PBE+D3(BJ) gives Al₄Te₂SeS [P3m1] (at 4 GPa) a volume of 24.1 Å³/atom.